First-principles data

Q: What does GGA-PBEsol give for a 2D sheet of Mg3Br4Cl2?
A: The mean 2D Young's modulus is 34.69 N/m.

Task: estimate the SevenNet-0 (machine-learned potential) result for a 2D sheet of Sn2ZrPtTe2S2Se4.
Answer: mean 2D Young's modulus 26.24 N/m and E_mix (reference: SnPtTeSSe2 and SnZrTeSSe2 sheets of the same type) 9.080 meV per atom